| crystal | space group | case | theory | remark | result |
|---|---|---|---|---|---|
| TaSnS<sub>4</sub> | P2<sub>1</sub>/m, monoclinic | 2D form, number of layers: 2 | rVV10 | - | energy of cleavage 0.42 J/m2 |
| GaAl<sub>6</sub>P<sub>2</sub>As<sub>5</sub> | Imm2, orthorhombic | - | WC | - | calculated widest band gap in the vicinity of the Fermi level 1.312 eV; calculated HOMO-LUMO gap 1.312 eV |
| Al<sub>2</sub>V<sub>2</sub>O<sub>7</sub> | C2/c, monoclinic | neutral vanadium vacancy (Vac<sub>V</sub>), calculated in a cell of 44 atoms | PBEsol | - | total spin magnetic moment of the cell 3 μ_B; maximum local spin moment 0.615 μ_B |
| In2Ga3PAs4 | Imm2 | (100) surface, 8.2 Å film | HSEsol | doubtful: it includes the strain energy of another functional's geometry | surface energy σ 0.68 J/m2 |
| Rh<sub>2</sub>AsSb | P2<sub>1</sub>/c, monoclinic | (001) surface, film 8.7 angstroms in thickness | r2SCAN | - | average nearest-neighbour interatomic distance 2.464 angstrom; geometric slab thickness excluding atomic radii 8.097 angstrom; shortest interatomic contact 2.324 angstrom |
| TiV<sub>2</sub>Mo | - | (110) thin film, ~9 Å thick, outermost Ti replaced by Zr | HISS | - | calculated E<sub>gap</sub> 0.00 eV |
| LuWO<sub>4</sub> | P2/c, monoclinic | (010) surface, film 11.0 angstroms in thickness | PBEsol | - | surface energy σ 0.79 J/m2 |
| WCrB<sub>2</sub> | I4<sub>1</sub>md, tetragonal | (110) surface, film 6.4 angstroms in thickness | HISS | - | calculated E<sub>gap</sub> 0.00 eV |
| TaSiC<sub>2</sub> | R3m, rhombohedral | neutral Ta vacancy (VTa), calculated in a cell of 28 atoms | rev-vdW-DF2 | doubtful: the average over energy may be far from the value at the Fermi level itself, and can even change the other way | D(E) averaged from about 0.4 eV below to about 0.4 eV above E<sub>F</sub> 0.253 states/eV per atom |
| Mn3Si | Fm-3m | - | PBEsol+DMFT | - | max. long-lived d moment (PM state) 2.232 μ_B; largest unscreened (instantaneous) d-shell local moment 2.703 μ_B |
| LaY<sub>3</sub>O<sub>6</sub> | R3, rhombohedral | Hf incorporated on the La sublattice (HfLa), sublattice concentration 1/4 | PBEsol | - | total spin magnetic moment of the cell 0.926 μ_B; maximum local spin moment 0.098 μ_B |
| CsSnSb | C2/m, monoclinic | (110) surface, film 8.4 angstroms in thickness | r2SCAN | - | surface energy σ 0.27 J/m2 |